Simulation summary

| formula | case | theory | remark | result |
|---|---|---|---|---|
| Si-terminated C11b-MoSi2(101) surface, atomically flat and clean | surface termination: first layer 0.99 Å above second layer ((Mo)), primitive in-plane cell | r²SCAN + Boltzmann transport | this method missed its lab check on pure metals | 1 - p (0 for a specular surface) 0.544; thickness-normalized surface resistivity contribution, Δρ·t per surface, thick film, current-direction average 62.16 μΩ cm nm; dρ/d(1/t) per surface in the thick-film limit, J ∥ [010] 3.32 μΩ cm nm; dρ/d(1/t) per surface in the thick-film limit, J ∥ [10-1] 121.90 μΩ cm nm; complement of the specularity parameter, 1 - p, before structural relaxation (0 for specular scattering) 0.550; Δρ·d per surface, thick-film limit, p = 0 114.29 μΩ cm nm |
| flat, adsorbate-free fcc Cu(221) surface | (1×1) slab | LAK + Boltzmann transport | the same calculation in r2SCAN missed its lab check | 1 - p (0 for a specular surface) 0.327; thickness-normalized surface resistivity contribution, Δρ·t per surface, thick film, current-direction average 4.03 μΩ cm nm; dρ/d(1/t) per surface in the thick-film limit, J ∥ [1-10] 1.71 μΩ cm nm; dρ/d(1/t) per surface in the thick-film limit, J ∥ [11-4] 6.35 μΩ cm nm; complement of the specularity parameter, 1 - p, before structural relaxation (0 for specular scattering) 0.325; Δρ·d per surface, thick-film limit, p = 0 12.33 μΩ cm nm |
| hcp Ru(11-20) under a thin melt-quenched TiN layer | layer of 45 atoms per nm², mean of 2 samples, 80 Å² surface cell | PBEsol + Boltzmann transport | the same calculation in r2SCAN missed its lab check; a learned potential made the layer; so thin a layer can crystallize, which makes the result depend on the cell | 1 - p (0 for a specular surface) 0.688; thickness-normalized surface resistivity contribution, Δρ·t per surface, thick film, current-direction average 5.32 μΩ cm nm; dρ/d(1/t) per surface in the thick-film limit, J ∥ [0001] 3.06 μΩ cm nm; dρ/d(1/t) per surface in the thick-film limit, J ∥ [1-100] 7.58 μΩ cm nm |
| CsCl-type NiAl(110) roughened by a compact island of about half a monolayer of its own atoms | surface cell area 93 Å² | r²SCAN + Boltzmann transport | this method missed its lab check on pure metals | 1 - p (0 for a specular surface) 0.777; thickness-normalized surface resistivity contribution, Δρ·t per surface, thick film, current-direction average 10.75 μΩ cm nm; dρ/d(1/t) per surface in the thick-film limit, J ∥ [001] 8.37 μΩ cm nm; dρ/d(1/t) per surface in the thick-film limit, J ∥ [1-10] 13.14 μΩ cm nm |